Calculated properties

According to HSE12s, monoclinic Cu₄Ge₂SeSTe₄ (space group Cm, #8) (remark: doubtful: it includes the strain energy of another functional's geometry) has a mixing enthalpy with respect to Imm2 Cu₂GeSeTe₂ and Imm2 Cu₂GeSTe₂ of 1.997 meV atom⁻¹.